First-principles data

[LAK on r2SCAN geometries] amorphous InGaZnO4 quenched at 270 K/ps, O atom (neighbours Zn at 1.99 Å (which has 3 O), Ga at 1.99 Å (5 O), Ga at 2.05 Å (5 O), In at 2.20 Å (6 O); 2.74 Å from the defect) at an O vacancy (charge 0; the missing O was bonded to 1 Ga and 2 Zn; nearest metals Ga at 1.5 Å, Zn at 1.7 Å, Zn at 1.9 Å, Ga at 2.7 Å and Ga at 2.7 Å) (remark: such values missed their lab check; a learned potential made the glass; includes a lasting rearrangement of the glass): ¹⁷O quadrupolar coupling constant C_Q = -1.24 MHz, quadrupolar asymmetry parameter ηQ = 0.16